Simulation summary

Within HISS, V2CdCl6 [C2/m, No. 12] (remark: not the ground state) is found to have a net magnetization of 0.67 μB per atom.
A (100) film of RuIr2Co (about 8 Å thick ({110} on the underlying tetragonal axes), with Ni for the outermost Ru) was studied in HISS, where its net magnetization equals 1.19 μB per atom.
Within r²SCAN, BaV2CoO8 (11-20) [P-3, No. 147] (7.7-Å-thick slab) is found to have a net magnetization of 0.19 μB per atom.
CdCo2F6 (10-10) [P-31m, No. 162] (13.4-Å-thick slab) was studied in HSEsol, where its net magnetization equals 0.67 μB per atom.
Within r²SCAN, FePt3 (100) [I4/mmm, No. 139] (5.8-Å-thick slab) is found to have a net magnetization of 1.14 μB per atom.
Within PBEsol, CoAg3Cu2 (100) [C2/m, No. 12] (4.1-Å-thick slab) is found to have a net magnetization of 0.30 μB per atom.
TmFe2Si2 [I4/mmm, No. 139] was studied in PBEsol+SOC, where its net magnetization equals 0.45 μB per atom.
Within r²SCAN, a (10-10) film of GdPt2In (roughly 8 angstroms thick) is found to have a net magnetization of 1.82 μB per atom.
Fe2Pd3Ni (100) [C2/m, No. 12] (7.9-Å-thick slab) was studied in r²SCAN, where its net magnetization equals 1.43 μB per atom.
A sheet of VSe5 [Cmcm, No. 63] (1-layer-thick film) was studied in MS-B86bl, where its net magnetization equals 0.17 μB per atom.
TiTaO4 (010) [P2/c, No. 13] (11.3-Å-thick slab) was studied in r2SCAN+D3(BJ)-ATM, where its net magnetization equals 0.17 μB per atom.
A (010) film of Co5Pt6Cu (t_film ≈ 11 Å, surface ∥ parent {110}_tet, Fe replacing the outermost Co) was studied in HISS (remark: doubtful: the cells may be in different spin or electronic states, so their differences needn't come from the stated change), where its net magnetization equals 1.34 μB per atom.